DFT results

According to r2SCAN+rVV10, a random solid solution of Pb0.75V0.25O (No. 129) has a ΔEf of -1.38 eV per atom.
At the r2SCAN+rVV10 level, the chromium vanadium sulfide CrVS4 (No. 5) shows a ΔEf of -0.91 eV per atom.
At the DFT-r2SCAN level, a random solid solution of ZrIr0.25Mn0.75Ge (No. 62) shows a ΔEf of -0.77 eV per atom.
At the r2SCAN+rVV10 level, Ag2SnSe2S (No. 36) shows a ΔEf of -0.27 eV per atom.
According to DFT-r2SCAN, a random solid solution of Fe0.25Co0.75Sn2 (No. 140) has a ΔEf of 0.12 eV per atom.
At the r2SCAN+rVV10 level, a random alloy of Sn0.619Mo0.381S2 (P-3m1) shows a ΔEf of -0.55 eV per atom.
According to r2SCAN+rVV10, a random solid solution of MgZnSe (75.6% Mg) (No. 216) has a ΔEf of -1.29 eV per atom.
At the r2SCAN+rVV10 level, the praseodymium ruthenium bromide Pr6RuBr10 (No. 2) shows a ΔEf of -1.80 eV per atom.
At the r2SCAN+rVV10 level, the iron vanadium telluride FeVTe2 (No. 53) shows a ΔEf of -0.34 eV per atom.
According to r2SCAN+rVV10, C18H18ClFeN (No. 2) has a ΔEf of -0.01 eV per atom.
At the r2SCAN+rVV10 level, LaHIBr (No. 160) shows a ΔEf of -1.67 eV per atom.
At the DFT-r2SCAN level, a random alloy of Hf0.5Mg0.5Rh (Pm-3m) shows a ΔEf of -0.87 eV per atom.
According to DFT-r2SCAN, a random solid solution of Zr2.5La2.5Si4 (No. 92) has a ΔEf of -0.68 eV per atom.
According to DFT-r2SCAN, a random solid solution of Sr0.967Ag0.033O (No. 225) has a ΔEf of -2.87 eV per atom.
At the DFT-r2SCAN level, Nb3B3C (No. 63) shows a ΔEf of -0.78 eV per atom.
According to DFT-r2SCAN, a random solid solution of Ti0.75Hf0.25Si2 (No. 63) has a ΔEf of -0.54 eV per atom.
At the r2SCAN+U level, a random solid solution of Cr0.25Ru0.75O2 (No. 136) shows a ΔEf of -1.50 eV per atom.
At the DFT-r2SCAN level, the ruthenium antimonide RuSb (No. 62) shows a ΔEf of -0.15 eV per atom.
According to DFT-r2SCAN, a random solid solution of ZnO0.933S0.067 (No. 186) has a ΔEf of -1.57 eV per atom.
According to DFT-r2SCAN, a random solid solution of (Mo0.25Ni0.75)2B (No. 140) has a ΔEf of -0.19 eV per atom.
At the r2SCAN+U level, a random solid solution of Ca0.9Sr0.1Ni4O8 (No. 166) shows a ΔEf of -1.26 eV per atom.
At the DFT-r2SCAN level, the indium oxide InO (No. 139) shows a ΔEf of -1.55 eV per atom.
According to r2SCAN+rVV10, a random alloy of CdTe0.886S0.114 (F-43m) has a ΔEf of -0.54 eV per atom.
At the DFT-r2SCAN level, a random solid solution of La(Cu0.25Pd0.75)2Si2 (No. 139) shows a ΔEf of -0.88 eV per atom.
According to DFT-r2SCAN, the magnesium tantalum oxide MgTa2O6 (No. 136) has a ΔEf of -3.13 eV per atom.
At the DFT-r2SCAN level, a random solid solution of Ti0.75Ta0.25Fe2 (No. 194) shows a ΔEf of -0.17 eV per atom.
According to DFT-r2SCAN, ZnMn2Se4 (Fd-3m) has a ΔEf of -0.77 eV per atom.
At the DFT-r2SCAN level, a random solid solution of Gd2Si0.75Ge0.25O5 (No. 14) shows a ΔEf of -3.45 eV per atom.
According to r2SCAN+rVV10, Mg3ZnCl8 (R-3m) has a ΔEf of -2.02 eV per atom.
At the r2SCAN+rVV10 level, a random solid solution of Cu0.75Ag0.25InTe2 (No. 122) shows a ΔEf of -0.33 eV per atom.
At the r2SCAN+U level, a random solid solution of Ni0.25Mg0.75PdF6 (No. 148) shows a ΔEf of -2.23 eV per atom.
At the DFT-r2SCAN level, CuTi2O2(PO4)2 (No. 14) shows a ΔEf of -2.57 eV per atom.